tetragonal TiCo2Al2 in I4/mmm, no. 139, P = 2 GPa by MACE-MPA-0 (machine-learned potential) (remark: doubtful: it relaxed to a cell whose proportions differ from the given one's by over 8%) => lowest optical-branch frequency at the BZ center (negative for an imaginary mode) 170.0 cm^-1
monoclinic Mg2VO4 in C2/m, no. 12 by r2SCAN => volume per atom 11 Å3/atom
orthorhombic V5Ga in Cmmm, no. 65 by r2SCAN => volume per atom 13 Å3/atom
tetragonal Zr2RuIn in P4/mmm, no. 123, P = 8 GPa by r2SCAN (remark: without LO-TO splitting) => highest phonon wavenumber at q = 0 (without LO–TO splitting) 223 cm^-1